At the DFT (PBEsol) level, K4Na2SbBi (P-6m2) (remark: doubtful: the gap is so narrow that the bands may be inverted) shows a CBM effective mass of 0.07 m_e.
At the r2SCAN meta-GGA level, Li2HgGeS2Se2 (Fmm2, orthorhombic) (+1% biaxial strain parallel to (001)) shows a CBM effective mass of 0.19 m_e.
At the HSE06+D3 level, aluminum gallium selenide (AlGaSe2) (Cm, monoclinic) (remark: doubtful) shows a CBM effective mass of 0.45 m_e.
At the mBEEF level, Cs2Al2Se3S (Pm) shows a CBM effective mass of 0.38 m_e.
According to r2SCAN+D3(BJ), C4Cl4S3 (P-1, triclinic) (P = 4.5 GPa) has a CBM effective mass of 1.23 m_e.
At the rVV10 level, C6H14Cl2N2O2Zn (P-1, triclinic) (P = 6 GPa) shows a CBM effective mass of 3.05 m_e.
At the r2SCAN meta-GGA level, rubidium sodium gold phosphide (Rb3NaAu2P2) (Pm, monoclinic) shows a CBM effective mass of 0.36 m_e.
At the BEEF-vdW level, Sc3Ga2Al2N7 (R3m) shows a CBM effective mass of 0.42 m_e.
At the revTPSS level, LaCN2Cl (P21/m, monoclinic) (-1.2% biaxial strain parallel to (001)) shows a CBM effective mass of 1.97 m_e.
According to r2SCAN+D3(BJ), C16H10ZnN4O2 (P-1, triclinic) (remark: doubtful: it relaxed to a cell whose proportions differ from the given one's by over 8%) has a CBM effective mass of 6.36 m_e.
At the DFT (PBEsol) level, rubidium sodium zinc selenide (RbNaZnSe2) (C2/c, monoclinic) (keeping the RbNaZnS2 lattice) shows a CBM effective mass of 0.21 m_e.
At the WC level, Li5PTe (P4/mmm, tetragonal) (keeping the Li5PSe lattice) shows a CBM effective mass of 0.44 m_e.
At the optB86b-vdW level, Cs2ScI5 (P4/mmm) (-1.5% uniaxial strain along [001]) (remark: doubtful) shows a CBM effective mass of 2.88 m_e.
At the DFT (PBEsol) level, tetragonal perovskite strontium stannate (P = 3 GPa) shows a CBM effective mass of 0.30 m_e.
According to PBEsol+D3(BJ), C14H14Cl2HgN2O (P-1) (remark: doubtful) has a CBM effective mass of 3.81 m_e.
According to r2SCAN meta-GGA, magnesium cadmium zinc sulfide (Mg2Cd2ZnS5) (Imm2, orthorhombic) has a CBM effective mass of 0.22 m_e.
According to r2SCAN meta-GGA, tantalum pentoxide (C2/m, monoclinic) (+2.4% strain along the [001] axis, no transverse cell relaxation) (remark: doubtful: it relaxed to a cell whose proportions differ from the given one's by over 8%) has a CBM effective mass of 0.76 m_e.
At the rVV10 level, C2H8IN (C2/m, monoclinic) (P = 3 GPa) (remark: doubtful) shows a CBM effective mass of 0.69 m_e.
According to r2SCAN meta-GGA, BaSr3SeTe3 (Amm2, orthorhombic) (+2% biaxial strain in (010), no Poisson relaxation) (remark: doubtful) has a CBM effective mass of 0.39 m_e.
According to r2SCAN meta-GGA, Sr3Ge2O7 (I4/mmm) has a CBM effective mass of 0.37 m_e.
According to GLLB-SC, Rb4Te3Se (Pm) (+1.5% biaxial strain in the (001) plane) has a CBM effective mass of 1.03 m_e.
At the HSE06+D3 level, C5H5FAtN (P21/m, monoclinic) (remark: doubtful) shows a CBM effective mass of 2.17 m_e.
At the GLLB-SC level, barium lead titanium oxide (Ba2PbTiO6) (Fm-3m, cubic) (+3% biaxial strain parallel to (001)) shows a CBM effective mass of 0.42 m_e.
According to optB88-vdW, Zn4O3S (I-42m, tetragonal) has a CBM effective mass of 0.15 m_e.
At the DFT (PBEsol) level, calcium yttrium zirconium oxide (CaY2ZrO6) (R3, rhombohedral) (applied [0001]–[11-20] shear of +6.75%) (remark: doubtful) shows a CBM effective mass of 1.63 m_e.
According to r2SCAN meta-GGA, wurtzite-stannite copper zinc germanium sulfide (Pmn21, orthorhombic) (+1.6% strain along the [010] axis, no transverse cell relaxation) has a CBM effective mass of 0.18 m_e.
According to r2SCAN+rVV10, SnGeO3 (P-31m, trigonal) has a CBM effective mass of 0.50 m_e.
At the DFT-LDA level, wurtzite zinc telluride (P63mc, hexagonal) shows a CBM effective mass of 0.09 m_e. Experimentally, ZnTe (phase not stated) has an electron mass of 0.122 m_e (3.5 K, cyclotron resonance).
At the HSE06 hybrid DFT level, SiO2 (P6322) shows a CBM effective mass of 0.58 m_e. As measured, SiO2 (amorphous) has an electron mass of 0.5 m_e (film, tunnelling effective mass, thermally grown thin oxide, Fowler-Nordheim tunnelling).
According to WC, cesium titanium tungsten nitride (Cs2TiWN4) (I-4, tetragonal) has a CBM effective mass of 0.44 m_e.
According to optB88-vdW, CdGeCl6 (R-3) has a CBM effective mass of 0.37 m_e.
At the r2SCAN meta-GGA level, GeSi7 (Cm, monoclinic) (+1.6% biaxial strain in (010), no Poisson relaxation) (remark: doubtful) shows a CBM effective mass of 0.27 m_e.